Calculated properties

HSE12s predicts that fergusonite LuTaO4 (C2/c) has a calculated maximum gap around the Fermi energy of 6.041 eV and a calculated E_gap (HOMO-LUMO) of 6.041 eV.
r2SCAN+SOC predicts that La2Ir2Al3 (C2/m) has a calculated energy gap of 0.00 eV.
PBEsol gives neutral H at an interstitial site (H_i) in Sn2Ge3Si3 (Amm2) (32-atom cell, from the pure elements) a formation enthalpy of 1.14 eV.
PBEsol gives a NiCu5(10-10) slab (P-3m1) (6.5 Å film) a total magnetic moment per atom of 0.05 Bohr magnetons per atom.
r2SCAN+SOC gives the (100) surface of Nb8V2Mo (C2/m) (7.5 Å film) a DOS within ~0.2 eV of E_F of 1.259 states/eV per atom.
r2SCAN gives an YWC2(110) slab (Pnma) (7.2 Å film) a mean nearest-neighbour distance of 2.072 Å, a separation of the film's two opposite outermost atomic planes of 6.429 Å and a shortest interatomic distance of 1.827 Å.
r2SCAN+rVV10 predicts that the neutral Sb vacancy (VSb) in Ga4PAs2Sb (Pm) (32-atom cell) (remark: doubtful: the moment doesn't fit the electron count, so bands are partly filled on this k-mesh) has a net μ_spin per cell of 0.500 Bohr magnetons and a highest spin moment of any atom of 0.109 Bohr magnetons.
LDA gives a Sc4InBiN2(11-20) slab (P-6m2) (4.9 Å film) a DOS within ~0.2 eV of E_F of 0.921 states/eV per atom.
PBEsol predicts that a V3Cu(010) slab (Cmmm) (9.7 Å film) has a surface formation energy of 2.54 J/m^2.
r2SCAN predicts that the neutral Mg vacancy (VMg) (4-fold site) in Mg2SiGeO6 (P1) (30-atom cell) has a calculated maximum gap around the Fermi energy of 1.146 eV and a calculated E_gap (HOMO-LUMO) of 1.146 eV.
LDA predicts that a neutral In-on-As antisite defect (InAs) (next to 4 Ga) in In4Ga2P3As3 (P-4m2) (24-atom cell) (remark: doubtful) has a net μ_spin per cell of 0.086 Bohr magnetons.
RS-DDH predicts that Ti-site vanadium in K2HTiF7 (P21/m) (1 in 4) has a calculated maximum gap around the Fermi energy of 7.249 eV, a calculated E_gap (HOMO-LUMO) of 7.249 eV, a net μ_spin per cell of 1 Bohr magnetons and a highest spin moment of any atom of 0.839 Bohr magnetons.
r2SCAN+D3(BJ) gives an atomically thin sheet of Ta3TeI7 (P63mc) (1 layer) a cleaving energy of 0.30 J/m^2.
PBEsol predicts that a neutral Li-on-Sn antisite defect (LiSn) (site 1 of 2) in NaLiSn2Br6 (R3) (30-atom cell) (remark: doubtful: the moment doesn't fit the electron count, so bands are partly filled on this k-mesh) has a net μ_spin per cell of 0.778 Bohr magnetons and a highest spin moment of any atom of 0.179 Bohr magnetons.
r2SCAN predicts that a BaMgSi(010) slab (Pnma) (11.9 Å film) has an E_vac − E_VBM of 3.00 eV.
HSE06 gives Fe2CoPt2Ni (P4mm) a DOS within ~0.2 eV of E_F of 0.359 states/eV per atom, a spin polarization near E_F of -42.26 % and a highest spin moment of any atom of 3.509 Bohr magnetons.